DFT results

Task: estimate the PBEsol+D3 result for SiGe5N8 (R-3m) (remark: doubtful: it includes the strain energy of another functional's geometry).
Answer: energy of mixing from Ge3N4 and Si3N4 in the Fd-3m structure 1.212 meV/atom